Computed values

HSE06 run on ordered Ta₀.₅Nb₀.₅Mo₆ (R3̄, rhombohedral) finished: density of states within about 0.4 eV of the Fermi level = 0.412 states/eV per atom
TM run on zirconium vanadium selenide (Zr₃VSe₈) (R3̄m, rhombohedral) finished: net moment = 0.09 μB per atom
PET-OMat-S (machine-learned potential) run on GaAl₂Bi₃ intermetallic (P3m1, trigonal) finished: lowest optical phonon at the zone centre (negative if imaginary) = 21.27 cm⁻¹
PBEsol run on Be₃Pb₃S₂Se₄ (Cm, monoclinic), -1.5% uniaxial deformation along [010] finished: median energy of the optical transitions = 4.097 eV, energy relative to the unstrained cell = 1.138 meV/atom, uniaxial stress, positive in tension = -0.987 GPa
HSE06 run on Ta₅CoRu₅Pt intermetallic (Imm2, orthorhombic) finished: density of states within about 0.4 eV of the Fermi level = 0.480 states/eV per atom
GAM run on ruthenium cobalt nickel germanide (RuCo₂NiGe₂) (P3m1, trigonal), in the unit cell of RuCo₂NiSi₂ finished: net moment = 0.18 μB per atom
HSE06 run on Cd4MnS4Se (I-4), spins alternating (101) planes finished: net moment = 0.00 μB per atom
PBEsol run on lithium ruthenium oxide (LiRuO₃) (R3̄c, rhombohedral) finished: energy of formation = -1.37 eV per atom